Computed values

Task: estimate the DFT (LDA) result for C8 Hf15 Mg1 N8 (P1).
Answer: shear modulus 204 GPa and Young's modulus E 489 GPa

Task: estimate the r²SCAN+U result for Tl₂WO₄ (thallium tungstate) (P-1).
Answer: volumetric mass density 8.52 g/cm³ and E_hull (compound itself excluded from the hull) -30 meV atom⁻¹
When Tl2WO4 (hexagonal) is measured, the density is 7.854 g/cm³.

Task: estimate the DFT-r2SCAN result for calcium palladium sulfide (CaPd₃S₄) (Pm-3n).
Answer: shear modulus 34 GPa and Young's modulus E 93 GPa

Q: What does r²SCAN+rVV10 give for the (210) surface of lithium magnesium chloride (Li₂MgCl₄) (P4₁22)?
A: The surface energy σ is 0.42 J/m^2.